Calculated properties

GGA-PBEsol run on NiNbMo₂ (Fm3̄m) finished: density of states within about 0.4 eV of the Fermi energy = 1.393 states/eV per atom
r²SCAN run on NiPd (P6̄m2), 1/1 SL finished: density of states within about 0.4 eV of the Fermi energy = 1.500 states/eV per atom, spin polarization near EF = -80.03 %, largest atomic spin magnetic moment = 0.919 Bohr magnetons
PW91 run on Cd₄TeSSe₂ (Cm), 1/1 SL (remark: doubtful: it includes the strain energy of another functional's geometry) finished: ΔEf = -0.43 eV per atom
revPBE run on CdMgZn₂Se₄ (P3m1) finished: ΔEf = -0.80 eV per atom